{"formula": "Ac1 B4 Ga3 O12", "sg": "#155", "xc": "r2SCAN", "in-plane (ab) electron effective mass [mₑ]": 0.50, "me*[001] [mₑ]": 0.74}